DFT results

At the r2SCAN on r2SCAN+rVV10 geometries level, a surface O atom (bonded to 2 Hf, and to Mg of the adsorbate; level with the adsorbate-free surface's top heavy atom) beside intact adsorbed MgCp2 on bare (-111) surface of monoclinic HfO2 (θ = 0.76 nm⁻²) (remark: partly dissociated, with a bond stretched by over 18%) shows a Bader charge of O (ground state) of -1.35 e and a Bader charge of O (with the core hole, counting its charge) of -0.80 e.
According to r2SCAN on r2SCAN+rVV10 geometries, a surface O atom (bonded to Si, and to Ge of the adsorbate; 0.7 Å below the adsorbate-free surface's top heavy atom; one of 2 alike) beside the adsorbed product of the step O-H* + O-GeF3* → (O)2GeF2* + HF (earlier: GeF4 binds at O-H and loses F as HF) on a-SiO2 functionalized with OH at 4.1 groups/nm² (θ = 0.69 nm⁻²) (remark: one small patch, and a learned potential made the glass; the surface is metastable, as it has a lower form; the product may have lower forms) has a Bader charge of O (ground state) of -1.45 e, a Bader charge of O (with the core hole, counting its charge) of -0.81 e and a range of the initial-state O 1s shifts over the like atoms (highest less lowest) of 0.16 eV.